{"formula": "(112̄0) rhombohedral C1 N1 Ti2 surface", "sg": "R3̄m", "case": "6.0 Å thick film", "xc": "PBEsol", "work function Φ [eV]": 3.39}
{"formula": "monoclinic ordered MgZnSi₀.₅Ge₀.₅S₄", "sg": "C2/m", "xc": "r2SCAN", "calculated largest energy gap near the Fermi level [eV]": 0.280, "calculated ε(lowest unoccupied) − ε(highest occupied) [eV]": 0.280}
{"formula": "(100) 2H Cu₃Al martensite surface", "case": "6.3 Å thick film", "xc": "PBEsol", "N(E) within ~0.2 eV of E_F [states/eV per atom]": 0.419}
{"formula": "monoclinic Ga1 Ge8 Sn7", "sg": "Cm", "case": "two dopants in close proximity", "xc": "PW91", "remark": "doubtful: it includes the strain energy of another functional's geometry", "energy of the pair relative to the two isolated defects [eV]": 0.283}
{"formula": "tetragonal ordered In₀.₂₅Ga₀.₂₅Al₀.₅N", "sg": "P4̄2m", "case": "O replacing N, sublattice concentration 1/16", "xc": "PBE", "calculated largest energy gap near the Fermi level [eV]": 1.718, "calculated ε(lowest unoccupied) − ε(highest occupied) [eV]": 0.000}
{"formula": "(112̄0) trigonal ordered Ga₀.₅Al₀.₅P₀.₅Sb₀.₅ surface", "sg": "P3m1", "case": "8.3 Å thick film", "xc": "r2SCAN", "ionization energy [eV]": 5.31}
{"formula": "Y3NiPd2Al3", "sg": "P-6", "xc": "PBE", "formation energy from the elements [eV per atom]": -0.77}
{"formula": "rhombohedral Bi2 Mn1 Se2 Te2", "sg": "R3̄m", "xc": "LDA (VWN)", "remark": "doubtful: the gap is so narrow that the bands may be inverted", "hole conductivity effective mass (directional harmonic mean) [mₑ]": 0.222}
{"formula": "trigonal ordered Sn₀.₂Si₀.₈C", "sg": "P3m1", "xc": "PBE", "C13 [GPa]": 54.64, "C33 [GPa]": 471.3, "C44 [GPa]": 123.4}
{"formula": "ordered In₀.₅Ga₀.₅Se", "case": "isolated sheet", "xc": "LDA", "remark": "doubtful", "ionization energy [eV]": 5.49}
{"formula": "Pb7S6Se", "sg": "C2/m", "xc": "r2SCAN", "shortest interatomic distance [Å]": 2.979}
{"formula": "Co3 Fe1", "case": "(001) thin film, approx. thickness: 8 Å, orientation: {111} (parent cubic basis), substitution: Al for outermost Fe", "xc": "PBEsol", "N(E) within ~0.2 eV of E_F [states/eV per atom]": 1.178, "electron spin polarization in an energy window around E_F [%]": -56.82, "max. atomic spin moment m_s [Bohr magnetons]": 1.538}
{"formula": "tetragonal Ag1 O4 Re1", "sg": "I4₁/a", "xc": "PBE0@PBE", "calculated minimum vertical band gap [eV]": 4.666}
{"formula": "hexagonal Nb1 Se2", "sg": "P6₃/mmc", "case": "isolated sheet, thickness of 2 layers", "xc": "PBE+D3(BJ)", "cleavage energy E_cl [J m⁻²]": 0.67}
{"formula": "(001) tetragonal Au2 Mn1 surface", "sg": "I4/mmm", "case": "12.9 Å thick film", "xc": "PBEsol", "mean nearest-neighbour (NN) spacing [Å]": 2.739, "slab thickness between the outermost nuclei [Å]": 11.37, "shortest interatomic distance [Å]": 2.730}
{"formula": "(001) cubic Hf1 O1 S1 surface", "sg": "P2₁3", "case": "5.6 Å thick film", "xc": "PBEsol", "surface formation energy [J m⁻²]": 1.39}